Calculated properties

Mg2Ta2V2O9 (P-3c1); DFT-r2SCAN; formation energy: -2.90 eV per atom
Li3Pd2Tl4 (P-3m1); DFT-r2SCAN; density: 10.20 g/cm³; energy above competing phases: 16 meV/atom; cohesive energy: 2.64 eV/atom; states at Fermi level: 0.29 per eV per atom
MgAl2SiP4 (P-42m); r2SCAN+rVV10; volume: 20.6 Å³ per atom
KBaYWO6 (F-43m), temperature: 900, carriers: electrons, doping: 19; DFT-r2SCAN; ratio of the best axis's peak power factor with electrons at 900 K by AMSET to the worst axis's at that doping: 1.0; peak figure of merit with electrons at 900 K for an assumed lattice: 0.61; electrons' deformation potential: 0.5 eV; electronic permittivity, as AMSET was given it: 4.3; static permittivity, as AMSET was given it: 34.8; polar phonon's effective energy: 68 meV
MgScGaTiO6 (R3); DFT-HSE06; calculated band gap: 5.29 eV
YB (R-3m); r2SCAN+D4; bulk modulus: 84 GPa
Mn5Sn7 (I4mm); Meep, on r2SCAN; contrast of the mask's dense lines: 92.1 %; mask's difference in best focus between two pitches: 14.0 nm
Ra3ThHg4 (P4/mmm); DFT-PBEsol; logarithmic mean energy of the phonons that couple: 5.2 meV; London penetration depth without defects: 64 nm; coherence length without defects: 1529 nm; product of λ and the phonons' mean square energy: 19 meV²